Calculated properties

Calculations on Cu3NiAl6 [Amm2] with OFR2 (remark: doubtful: the cell and its end members may not have kept one structure) yield a mixing enthalpy with respect to I4/mmm Ni2Al3 and I4/mmm Cu2Al3 of 14.79 meV atom⁻¹.